Calculated properties

missing oxygen atom in amorphous In-Ga-Zn oxide with In, Ga and Zn in the atomic ratio 2:1:1, S4 (171-atom structural model) / HISS + transition-state theory with r2SCAN prefactors (remark: a learned potential made the glass; not checked against measurements; corrected for the glass's own relaxation) / log10 of the defect diffusion coefficient in cm²/s for charge state +2 at 100 °C: -17.2 / log10 of the defect diffusion coefficient in cm²/s for charge state +2 at 200 °C: -13.9 / log10 of the defect diffusion coefficient in cm²/s for charge state +2 at 300 °C: -11.8 / log10 of the defect diffusion coefficient in cm²/s for charge state +2 at 400 °C: -10.4
gas-phase ion-pair formation e⁻ + Hf(vinyl)(NMe2)3 → Hf(NMe2)3⁺ + C2H3⁻ + e⁻ / PBE0-D3(BJ)//ωB97X-D3(BJ) (remark: not checked against measurements) / thermodynamic threshold energy at 0 K: 8.48 eV
bare Rh(111) surface, Cl atom (bonded to W, and to 2 Rh of the surface; Cl-W 2.59 Å, Cl-surface Rh 2.49 to 2.52 Å) of intact adsorbed WOCl4, surface coverage 1.01 nm⁻² / r2SCAN ΔSCF on r2SCAN+rVV10 geometries (remark: not checked against measurements; partly dissociated, with a bond stretched by over 18%; at best metastable, as a reacted form is lower) / ΔBE(Cl 2p3/2) vs. Cl bonded to W in WOCl4(g) (adsorbate-free surface work function Φ added): -2.13 eV / Cl 2p3/2 BE shift, initial-state part (adsorbate-free surface WF added, reference: Cl bonded to W in gas-phase WOCl4): 0.63 eV / Cl 2p3/2 BE shift due to final-state effects, referenced to Cl bound to W in WOCl4 vapor (WF of the adsorbate-free surface added to the BE): -2.76 eV
(0001)-oriented beta-Si3N4 with surface concentrations of 6.0 NH2/nm2 and 6.0 NH/nm2, reaction N-AlMe(OiPr)* + N2H4 → N-Al(OiPr)(NHNH2)* + CH4 (co-reactant's ligand exchange; following N-H* + AlMe2(OiPr) → N-AlMe(OiPr)* + CH4; the grafted Al is bonded to one N and two NH2 of the surface), calculated in a cell of 1.50 square nanometers / rev-vdW-DF2//r2SCAN+rVV10 (remark: r2SCAN+rVV10 missed its lab check on barriers; a lower path may exist) / Ea (from the adsorbed state): 1.24 eV / ETS relative to the separated reactants: 0.75 eV / activation energy of the back reaction from an intermediate: 1.98 eV
monoclinic hafnium(IV) oxide, complex of a hydrogen interstitial defect and tungsten at the hafnium position (H(i)–W(Hf)), charge -1, spin 1, about C1 symmetry, nucleus: W with 1 H at 1.64 Å and 7 O at 2.01 to 2.67 Å, part of the defect and with the most spin / DD-PBE0 on HSE06 geometries (remark: transition-metal guests' couplings missed their lab check; the orbital term is left out, and may be large; the isotropic part lacks core polarization) / dipolar hyperfine constant T(¹⁸³W) (A∥ = A_iso + 2T): 12.3 MHz
baddeleyite (zirconium(IV) oxide), complex of niobium at the zirconium position and calcium at the zirconium position (Nb(Zr)–Ca(Zr)), most favourable atomic arrangement for each defect charge / DFT-r2SCAN (remark: the supercell may bias an open shell's anisotropy; not checked against measurements) / lowest of the three principal elastic dipole components, charge -2, Fermi level pinned to the VBM (positive = lattice dilation): 2.1 eV / median eigenvalue of Pij for q = -2 and EF = Ev (positive = lattice expansion): 5.1 eV / P_max(q = -2, EF = E_VBM), largest eigenvalue of the elastic dipole tensor (positive = expansion): 13.0 eV
cubic diamond (carbon), complex of a carbon self-interstitial and germanium at a substitutional site (C(i)–Ge(C)), charge -1, spin 1/2, about Cs symmetry, nucleus: C with 3 C at 1.33 to 1.44 Å and 1 Ge at 2.08 Å, part of the defect, 1.33 Å from the atom with the most spin / DD-PBE0 on HSE06 geometries / isotropic ¹³C hyperfine coupling constant: -24.6 MHz / anisotropic ¹³C HFC A_aniso (A∥ = A_iso + 2A_aniso): -2.25 MHz / spin density integrated over the atom's Voronoi cell: 0.002 electrons
asymmetric-dimer Si0.5Ge0.5(100)-p(2×2) dosed from the pristine state to 9.8 adsorbed O per nm², removal of one surface atom as Ge(g), simulation cell with a 1.23 nm² cross-section parallel to the surface / HSE06//r2SCAN+rVV10 (remark: not checked against measurements; a rebuilt layer, which a real surface needn't reach; an upper bound; one random arrangement of the alloy) / E_rem, lowest value among the sites found, any ligands sourced from the surface: 6.45 eV
non-crystalline Ga-Zn oxide of metal composition Ga:Zn = 5:1, O atom (bonded to 3 Ga; 2.73 Å from the defect) (the higher in coupling of 2 such) at an O vacancy with one H 2.9 Å away (charge -1; as H on metal; the missing O was bonded to 3 Ga; the metals nearest to the vacant site are Ga at 1.5 Å, Ga at 1.6 Å, Ga at 2.1 Å, Ga at 3.1 Å and Ga at 3.5 Å) / DFT-r2SCAN (remark: such values missed their lab check; a learned potential made the glass; metals trap two of the electrons) / C_Q(¹⁷O): 5.75 MHz / EFG asymmetry parameter η: 0.27
amorphous 4:1:1 indium-gallium-zinc oxide, O atom (neighbours In at 2.13 Å (which has 6 O), In at 2.27 Å (6 O), In at 2.28 Å (6 O), In at 2.35 Å (6 O)), pristine, quenched model 5 / r2SCAN ΔSCF (remark: not checked against measurements; a learned potential made the glass) / ΔBE(O 1s) relative to the O mean in the defect-free film: -0.01 eV
clean NiSi(010) slab (Miller indices referred to the Pnma cell with b shortest), Co atom (bonded to H and 6 C, and to 2 Si of the surface) of intact adsorbed CoCp2, surface coverage 0.89 nm⁻² / r2SCAN ΔSCF on r2SCAN+rVV10 geometries (remark: its lab check passed, but had no case like this; the thin slab distorts; the surface is metastable, as it has a lower form; partly dissociated, with a bond stretched by over 18%; its calibration, in a metal, may not carry over; a bond of the surface opens; less sure for a transition metal in a compound) / Co 2p3/2 BE (vs. EF, one-point calibration to experiment): 778.68 eV
In on P's site near the interface of pseudomorphic In0.5Ga0.5As on InP(001), 5.2 Å into the InP from interface 1, at a site bonded to 4 In, Fermi level at the VBM of In0.5Ga0.5As, against tetragonal In and black P / HISS (remark: one site in one model; a hybrid's energy for a metal is a doubtful reference; not checked against measurements) / ΔHf (q = +1): 2.80 eV / ΔHf (q = 0): 3.05 eV / ΔHf (q = -1): 3.65 eV / ΔHf (q = -2): 4.68 eV
perovskite-type GdScO3, (111) film at 0% biaxial strain, space group Pnma, pseudocubic axes a ≤ b ≤ c, single domain at 0 K and fixed strain / DFT (LDA) (remark: not checked against measurements; functionals give different space groups) / avg. static dielectric constant κ: 26.8 / static dielectric constant εs normal to the film plane: 25.0 / a-axis static dielectric constant: 29.6 / εb(0): 25.4 / static permittivity parallel to the c axis: 25.4
gaseous SbMe2(NiPr2), name: (diisopropylamido)dimethylantimony / r2SCAN-D4//ωB97X-D3(BJ) (remark: not checked against measurements) / ionisation energy (vertical): 7.08 eV
gas-phase ion-pair formation e⁻ + MgCp(SiH3) → MgCp⁺ + SiH3⁻ + e⁻ / B2GP-PLYP-D3(BJ)//ωB97X-D3(BJ) (remark: not checked against measurements) / thermodynamic threshold energy at 0 K: 7.92 eV
N-on-O substitution near the SiO2/polar GaN interfaces, interface 1, GaN (0001) (Ga face)/amorphous SiO2, d = 1.3 Å into the SiO2, site bonded to 1 Ga + 1 Si atoms / DFT-r2SCAN (remark: one site in one model; a metastable level in HSE06; the same calculation in HSE06 missed its lab check) / trap energy ET − EV for the +1/0 transition, with respect to the GaN valence band: 0.42 eV
reaction HCOOH* → HCO* + OH* on Ru(0001) precovered with 3.1 Me-amd per nm², 1.59 nm² cell, Me-amd: N,N'-dimethylacetamidinate / harmonic transition-state theory on rev-vdW-DF2 (remark: this method missed its lab check on clean surfaces' barriers; an adsorbed state may be short-lived) / log10 of the reverse rate constant in s⁻¹ at 300 °C, per site at unit coverages: 2.8
the aqueous cleavage of the Zn-O bond of Zn(OH)(H2O)2-OZn(OH)(H2O)2 (a cluster model of an oxide of In, Ga, Zn or Sn, such as IGZO or ITO) by HO2⁻ (keeping its O-O bond), 3 further explicit waters, etchant at 1 mol/L, a path on which the metal first binds the new group / ωB97M-V/SMD//B3LYP-D4 (remark: this method missed its lab check; includes the metal's uptake of water; the metal may hold too few waters; forms with a further bridge, which can be much lower, were left out) / TS1 electronic energy relative to infinitely separated reactants (Zn-O bond forming, H transferring): -99.4 kJ/mol
Al4Sb3As (P-43m), indium at the aluminum position (In(Al)), ordered alloy / DFT-HSE06 / single stable charge state of the dopant: 0.00 e
the reaction TiI4(g) + 2 SiH3N(CH3)2(g) → TiSi(s) + SiI4(g) + 2 HN(CH3)2(g) + 2 H2(g) / ωB97M-V with measured sublimation enthalpies and rev-vdW-DF2's formation energy of the solid (remark: this method missed its lab check) / ΔH_rxn(298 K): -0.46 eV
F⁻-mediated splitting of SiF3-OSiH3 (SiO2 model cluster) at its Si–O bond under aqueous conditions, 4 additional explicit H₂O, etchant at 1 mol L⁻¹, associative reaction path / ωB97M-V/C-PCM//B3LYP-D4 (remark: this method missed its lab check) / largest free energy barrier at 25 °C measured from the reactants or any preceding minimum: 38.7 kJ/mol / log10(k_Eyring/s⁻¹) per bond at 25 °C with 1 mol/L etchant: 6.0
RuSi (ruthenium monosilicide) (Pm-3m), argon interstitial defect (Ar(i)), lowest-energy site, Ar kicks out Si and occupies its site, Ar coordinated by 8 Ru and 7 Si, host Si displaced off-lattice / DFT-r2SCAN (remark: rough, from a coarse k-mesh) / V_rel: 34.3 Å^3
fluorinated monoclinic ZrO2(-111), with 18.0 F per nm², reaction ZrH* + 3 F* → Zr vacancy + ZrHF3(g) at a top Zr atom (originally bonded to 6 F; already out on the surface, 6.4 Å from its lattice site), in a rebuilt form of the surface, 1.33 nm² cell / rev-vdW-DF2//r2SCAN+rVV10 (remark: not checked against measurements; includes a rearrangement of the surface; the surface has many rebuilt forms, and lower ones may exist; the surface is metastable, as it has a lower form) / etch product desorption energy: 1.91 eV
GaP (gallium monophosphide) (F-43m), Te_P substitutional defect in the P core of a pure-edge Lomer dislocation, Burgers vector 1/2⟨110⟩, line along ⟨110⟩, glide plane (001), core structure: 5/7 ring, one defect per 15.4 Å of line / DFT-r2SCAN (remark: the crystal between the cell's cores is strongly sheared) / Te nearest-neighbour distance at the dislocation core (q = +1): 2.60 Å / Löwdin Q(Te), core site, charge state +1: 0.27 e / distance r from the core center, most stable site, charge state +1: 8.5 Å / excess Voronoi volume of its most stable site in the clean dislocation core, for charge state +1: 1.9 %